Computed values

Ba2IrCu [#160] by PBEsol → compression modulus 24 GPa
SrYCuS3 [#63] by PET-OMAD-S (machine-learned potential) → compression modulus 59 GPa
TiNbCN [I-4m2] by PBEsol → compression modulus 308 GPa
Cd4ZnS5 [#160] by SevenNet-l3i5+D3(BJ) (machine-learned potential) → compression modulus 62 GPa
Ta4Nb [#166] by HSE06 → compression modulus 200 GPa
Ba2TiOS3 [Immm] by PBEsol+U → compression modulus 74 GPa
Sn3SiGe [R3m] by PET-OMAD-S (machine-learned potential) → compression modulus 49 GPa
HfYB4 [Pmmm] by HSE06 → compression modulus 211 GPa